tetragonal HfNbC₂ (space group P4/mmm) / r2SCAN meta-GGA / atomic volume: 12 Å³ per atom
triclinic SnGeSi₂O₈ (space group P1) / GGA-PBE / electron effective mass: 0.68 mₑ
KC (space group Immm) / GGA-PBEsol / cell length a: 4.674 Å / cell parameter along the b axis: 5.965 Å / lattice parameter c: 7.225 Å / ρ_calc: 1.685 g/cm3 / mean nearest-neighbour (NN) spacing: 2.111 Å / shortest nearest-neighbor distance: 1.265 Å [expt.: KC (I41/acd): density 1.62 g/cm³ (X-ray)]
orthorhombic GeSiO₄ (space group Pmmm) / GGA-PBEsol (remark: doubtful: it includes the strain energy of another functional's geometry) / E_f: -2.2 eV per atom
rhombohedral SiGe₅N₈ (space group R3̄m) / GGA-PBEsol / mean high-frequency relative permittivity: 6.559 / static refractive index n(0) averaged over directions: 2.561 / refractive index difference n_e − n_o: -0.020
Ba2PbZr2TiO9 (space group P3m1) / GGA-PBE (remark: doubtful) / mean Pb–neighbor distance (3 nearest neighbors): 2.603 Å
Mn2SbBi (space group P-6m2) / SevenNet-0 (machine-learned potential) / atomic volume: 22 Å³ per atom
triclinic InGa₅As₂P₄ (space group P1) / HSE06+D3(BJ) / theoretical band-gap energy: 1.8 eV
rhombohedral La₂SbBi (space group R3̄m), neutral Sb vacancy, relative to the pure elements, supercell of 28 atoms / GGA-PBEsol / ΔE_f: 3.2 eV
Ga2AlInO6 (space group Cm) / SevenNet-l3i5 (machine-learned potential) / transverse acoustic velocity v_T in polycrystalline form: 3.353 km/s / Θ_D (elastic): 494.0 K
rhombohedral MgCdZn₂S₄ (space group R3m) / GGA-PBEsol / electron effective mass: 0.17 mₑ
β-Nb₂N(101̄0), 4.6 Å thick / GGA-PBEsol / density of states N(E) averaged over approximately E_F ± 0.2 eV: 0.705 states/eV per atom
monoclinic HfSnO₄(010) (space group P2₁/c), 7.2 Å thick / GGA-PBEsol / electron affinity: 5.4 eV
Ge2As2Te5 (space group P-3m1), neutral Ge-on-As antisite, 36-atom cell / DFT-LDA (remark: doubtful) / total spin magnetic moment of the cell: 0.000 Bohr magnetons / maximum atom-resolved spin moment: 0.000 Bohr magnetons
tetragonal double perovskite Sr₂GaSbO₆(100), 5.5 Å thick / r2SCAN meta-GGA / IP: 5.4 eV
monoclinic BaTeO₃ (space group P2₁/m) / GGA-PBEsol / E_f: -2.0 eV per atom
rhombohedral MgCdTe₂(112̄0) (space group R3m), 9.3 Å thick / r2SCAN+rVV10 (remark: doubtful: it includes the strain energy of another functional's geometry) / E_surf: 0.4 J/m^2
WMoS2Te2 (space group P-6m2), Al substituting for Mo, 1 in 4 / PBE+D3(BJ) / cell length a: 3.332 Å / lattice parameter c: 12.70 Å / average distance from the dopant site to its 6 nearest neighbors: 2.440 Å / change in average atomic volume: 0.120 %
In3GaSeS3 (space group Pm) / PBE+D3 (remark: doubtful: it includes the strain energy of another functional's geometry) / E_mix (ref. In₃GaSe₄ and In₃GaS₄, both Pm): 4.178 meV/atom
cubic LaFe₄P₁₂ (space group Im3̄), neutral La antisite on the Fe site, 34-atom supercell / GGA-PBEsol / density of states N(E) averaged over approximately E_F ± 0.4 eV: 0.152 states/eV per atom
Cs₂WCl₆, (110) film, ~7 Å thick, outermost Cl replaced by Br / HSE06 hybrid DFT / electron affinity: 4.4 eV
Hf2ZrTiS8 (space group P2/m) / r2SCAN+D3(BJ) / average interlayer spacing: 5.831 Å
monoclinic HfVS₄ (space group C2/m), sheet, 2-layer / GGA-PBE / density of states N(E) averaged over approximately E_F ± 0.2 eV: 0.440 states/eV per atom / electron spin polarization in an energy window around E_F: 93.06 % / maximum atom-resolved spin moment: 1.053 Bohr magnetons
WO₂, (110) film, ~10 Å thick, outermost O replaced by Se / r2SCAN meta-GGA / workfunction: 4.7 eV
tetragonal LiNiO₂ (space group I4₁/amd) / GGA-PBE / density of states N(E) averaged over approximately E_F ± 0.4 eV: 0.377 states/eV per atom
orthorhombic KHg₂ (space group Imma), neutral Hg self-interstitial, 24-atom supercell / r2SCAN meta-GGA / largest host-atom relaxation distance: 0.465 Å
NaAlSi (space group P4/nmm), (100) surface, 10.2 Å film / RPBE+D3 (remark: doubtful: it includes the strain energy of another functional's geometry) / E_surf: 0.8 J/m^2
beta-Cu₂HgI₄(101), 16.2 Å thick / r2SCAN meta-GGA / mean nearest-neighbour (NN) spacing: 2.601 Å / separation of the film's two opposite outermost atomic planes: 15.51 Å / shortest nearest-neighbor distance: 2.514 Å
monoclinic TiTaGeSi₃(100) (space group C2), 8.5 Å thick / RPBE / density of states N(E) averaged over approximately E_F ± 0.2 eV: 0.531 states/eV per atom
monoclinic Sn₂GeSi₃N₈ (space group Pm) / mBJ / theoretical maximum bandgap in the neighbourhood of the Fermi energy: 2.888 eV / theoretical energy of the lowest unoccupied state relative to the highest occupied state: 2.888 eV
trigonal InGa₂Sb₃ (space group P3m1) / GGA-PBE / cell length a: 4.500 Å / lattice parameter c: 11.02 Å
NbSiC2 (space group P3m1), Ga substituting for Si (site 2 of 2), 12.5% Ga / DFT-LDA / cell length a: 3.201 Å / lattice parameter c: 10.80 Å / change in average atomic volume: 1.344 %